Simulation summary

crystal & system & method & remark & result \\
\hline
the gas-phase ion-pair formation e⁻ + WO2Et2 → W(O)Et2⁺ (rearranged) + O⁻ + e⁻ & - & B2GP-PLYP-D3(BJ)//ωB97X-D3(BJ) & not checked against measurements & thermodynamic threshold energy at 0 K 12.85 eV \\
gas-phase dissociative ionization e⁻ + HfH(NMe2) → Hf(NMe2) + H⁺ + 2 e⁻ & - & CCSD(T)//ωB97X-D3(BJ) & not checked against measurements; the spin-orbit correction may lower a closed shell slightly too much & thermodynamic threshold energy at 0 K 16.55 eV \\
the gas-phase reaction Si(OSiMe3)4 → Si(OSiMe3)3 + OSiMe3 & - & ωB97M-V//PBE0-D3(BJ) & not checked against measurements & bond dissociation enthalpy at 298 K 613.8 kJ mol⁻¹; ΔG$_{r}$ at 298 K and 1 bar 556 kJ mol⁻¹; ΔG$_{r}$ at 500 K and 1 bar 514 kJ mol⁻¹; ΔG$_{r}$ at 700 K and 1 bar 472 kJ mol⁻¹ \\
amorphous Al2O3 on amorphous InGa3Zn2O8 & O atom (bonded to 1 H at 0.98 Å, 1 Al at 1.84 Å and 1 Ga at 1.88 Å; bonded to the added H; 0.2 Å into the amorphous InGa3Zn2O8 from the interface) at an O vacancy with added 2 H (charge +4; 0.7 Å into the amorphous InGa3Zn2O8 from the interface) in a stack & r²SCAN ΔSCF on HSE06 geometries & atoms' shifts narrowly missed their lab check; one small model of the interface; includes a wider rearrangement of the stack; the passivant doesn't stay bonded at the defect & O 1s core-electron binding energy shift (ΔCEBE), zeroed at the interior average of the amorphous InGa$_{3}$Zn$_{2}$O$_{8}$ film without the defect 2.50 eV \\
α-cristobalite SiO2(101) with 4.9 single silanols per nm² & Al atom (in CH4AlO; bonded to O and C, and to 2 O of the surface) of the adsorbed product of the step O-AlMe2* + H2O → O-AlMe(OH)* + CH4 (earlier: AlMe3 monomer binds at O-H and loses Me as CH4), coverage 0.61 per nm² & r²SCAN ΔSCF on r²SCAN+rVV10 geometries & not checked against measurements; the product may have lower forms & aluminum 2p3/2 core-electron binding energy shift (ΔCEBE) from Al bonded to 3 C in an isolated Al(CH₃)₃ molecule 0.32 eV; initial-state part of the Al 2p3/2 shift (relative to Al bonded to 3 C in gaseous AlMe3) 0.78 eV; final-state (screening) part of the Al 2p3/2 shift (relative to Al bonded to 3 C in gaseous AlMe3) -0.46 eV \\
cleavage of the Si-N bond in SiF$_{3}$-NHSiH$_{3}$ (Si3N4 cluster model) by aqueous F⁻ in the presence of NH$_{4}$⁺ & with 3 extra water molecules treated explicitly, 1 mol L⁻¹ preassembled etchant, via an associative pathway & PBE0-D3(BJ)/SMD//B3LYP-D4 & this method missed its lab check & ΔG of the reactant complex vs. separated reactants (25 °C) 15.9 kJ mol⁻¹; free energy of the Si–F bond-forming transition state TS1 relative to the isolated reactants at 25 °C 20.4 kJ mol⁻¹; ΔG for forming the first intermediate, an adduct, from the separate reactants at 25 °C -28.1 kJ mol⁻¹; Gibbs free energy of the second intermediate (adduct) relative to the separated reactants at 25 °C 11.7 kJ mol⁻¹; Gibbs free energy of TS3 (H transfer) relative to the separated reactants at 25 °C 7.8 kJ mol⁻¹; Gibbs energy of the third reaction intermediate (adduct) minus the summed Gibbs energies of the individual reactants at 25 °C -19.9 kJ mol⁻¹ \\
isolated neutral Ni–Re atom pair & state: lowest found, energy reference: free atoms & scalar-relativistic PBE0 & not checked against measurements & potential energy of interaction with the atoms 0.8 Å apart 404.6 eV; potential energy of interaction with the atoms 0.9 Å apart 234.4 eV \\
pristine Ru(0001) against a methylated amorphous SiO$_{2}$ model of SiOCH bearing 2.8 Si-CH$_{3}$ and 1.4 OH groups per nm² & initial uptake of (benzene)(1,3-cyclohexadiene)ruthenium after the inhibitor acetylacetone (enol) (100 Pa; a full layer wherever it stays), precursor partial pressure 10 Pa & transition-state theory on optB88-vdW//r²SCAN+rVV10 (no better than guessing on published processes) & r2SCAN+rVV10 missed its lab check on sticking probabilities; first steps on ideal surfaces, not a film's selectivity; one patch of a glass that a learned potential made; the limits are for a further step that takes 1 s or no time; the slab may have a lower form; this approach missed its lab check on selectivity; uptake on Ru(0001) may be too high; uptake on SiOCH may be too low & lower bound on the orders of magnitude by which uptake is faster on Ru(0001) than on SiOCH at 150 °C 2.3; lower bound on the orders of magnitude by which uptake is faster on Ru(0001) than on SiOCH at 250 °C 2.1; lower bound on the orders of magnitude by which uptake is faster on Ru(0001) than on SiOCH at 350 °C 2.0; upper estimate of log10 of the uptake rate on Ru(0001) relative to SiOCH at 150 °C 5.1; upper estimate of log10 of the uptake rate on Ru(0001) relative to SiOCH at 250 °C 6.9; upper estimate of log10 of the uptake rate on Ru(0001) relative to SiOCH at 350 °C 8.1 \\
Si (elemental silicon) & substitutional Ti dopant, most favourable atomic arrangement for each defect charge & hybrid DFT (HSE06) & - & ΔE^f (q = 0, hydrostatic, ΔV/V$_{0}$ = -1.5%) 86 meV; ΔE^f (q = 0, hydrostatic, ΔV/V$_{0}$ = +1.5%) -85 meV; strain-induced change in formation energy of the defect in charge state 0, most favourable orientation, (001) biaxial strain of -2% 106 meV; strain-induced change in formation energy of the defect in charge state 0, most favourable orientation, (001) biaxial strain of +2% -168 meV; E$_{form}$(ε = -1%) − E$_{form}$(ε = 0), uniaxial σ ∥ [110], q = 0, lowest-energy orientation 27 meV; E$_{form}$(ε = +1%) − E$_{form}$(ε = 0), uniaxial σ ∥ [110], q = 0, lowest-energy orientation -39 meV \\
tetragonal (P42/nmc) ZrO2 with La on 6.25% of the cation sites and H on 3.12% of the anion sites & stress-free, one quasi-random Zr30La2O62H2 cell & r²SCAN+rVV10 & - & mean Z* of La 4.19 e; mean Z* of Zr 5.42 e; mean Z* of O -2.73 e; mean Z* of H -0.98 e \\
the gas-phase ion-pair formation e⁻ + NiBr(NH2) → Ni(NH2)⁺ + Br⁻ + e⁻ & - & r²SCAN-D4//ωB97X-D3(BJ) & not checked against measurements & thermodynamic threshold energy at 0 K 8.15 eV \\
elementary step SiH(CH$_{3}$)$_{2}$* + * → SiHCH$_{3}$* + CH$_{3}$* on W(110) & - & rev-vdW-DF2 & this method missed its lab check & activation energy from the adsorbed reactant 0.30 eV \\